formula; space group; case; functional; remark; surface energy [J/m²]
Mg4NiCu2(0001) surface; R-3m, No. 166; film 14.0 angstroms in thickness; r2SCAN; -; 0.88
LaPdGaAl2(010) surface; Imm2, No. 44; film 8.7 angstroms in thickness; r2SCAN+SOC; -; 1.25
SrCa4Au2(100) surface; P21/m, No. 11; film 7.6 angstroms in thickness; HSE12s+SOC; doubtful: it includes the strain energy of another functional's geometry; 0.56
Rh3Co7(010) surface; Amm2, No. 38; film 12.8 angstroms in thickness; GAM; doubtful: it includes the strain energy of another functional's geometry; 2.28
BeTl2SiTe4(100) surface; I-42m, No. 121; film 4.2 angstroms in thickness; PET-OMat-S (machine-learned potential); -; 0.16
MgYPt2Si2(11-20) surface; P-3m1, No. 164; film 6.3 angstroms in thickness; HSE06; doubtful: it includes the strain energy of another functional's geometry; 1.56
fluorite-type PtAl2; Fm-3m; (311) surface, 7.1 Å film; MACE-MPA-0 (machine-learned potential); -; 1.50
Cd4HgO5; I4/m; (001) surface, 9.4 Å film; PBEsol; -; 0.65
TiNb2Mo3(110) surface; P4/mmm, No. 123; film 9.0 angstroms in thickness; HSE06; doubtful: it includes the strain energy of another functional's geometry; 2.59
CsNiBr3(11-20) surface; P63/mmc, No. 194; film 11.1 angstroms in thickness; HSE06; -; 0.14
FeCu2Al4(101) surface; I4/mmm, No. 139; film 3.8 angstroms in thickness; HSE06; doubtful: it includes the strain energy of another functional's geometry; 1.60
CuBSSe(010) surface; Cc, No. 9; film 3.6 angstroms in thickness; BEEF-vdW; doubtful: it includes the strain energy of another functional's geometry; 0.15
LaPdZnGa2(100) surface; I-4m2, No. 119; film 4.3 angstroms in thickness; r2SCAN+SOC; doubtful: it includes the strain energy of another functional's geometry; 1.21
Pt2Pd4In(110) surface; C2/m, No. 12; film 10.7 angstroms in thickness; r2SCAN+SOC; doubtful: it includes the strain energy of another functional's geometry; 1.78
Fe2Co; P-6m2; (11-20) surface, 4.9 Å film; PBEsol; doubtful; 3.09
In4SnTe5(100) surface; I4/mmm, No. 139; film 8.8 angstroms in thickness; r2SCAN+SOC; doubtful: it includes the strain energy of another functional's geometry; 0.24
BaIn3Bi(100) surface; I4mm, No. 107; film 9.8 angstroms in thickness; HSE06; doubtful: it includes the strain energy of another functional's geometry; 0.33
AuAg4In(100) surface; Cmmm, No. 65; film 8.2 angstroms in thickness; HSE06; doubtful: it includes the strain energy of another functional's geometry; 0.86
Hf4GeC2P(11-20) surface; P-6m2, No. 187; film 6.6 angstroms in thickness; HSE06; doubtful: it includes the strain energy of another functional's geometry; 2.43
HfCoNiIn; F-43m; (110) surface, 6.6 Å film; PBEsol; -; 1.79
CrRh3(11-20) surface; P-6m2, No. 187; film 5.3 angstroms in thickness; r2SCAN; -; 2.82
Mg5S4Se(100) surface; I4/mmm, No. 139; film 3.7 angstroms in thickness; LDA; -; 0.80
RbHgSbSe3(001) surface; P21/c, No. 14; film 12.6 angstroms in thickness; r2SCAN; -; 0.24
Sc2BiSe(10-10) surface; R-3m, No. 166; film 5.7 angstroms in thickness; r2SCAN; -; 1.00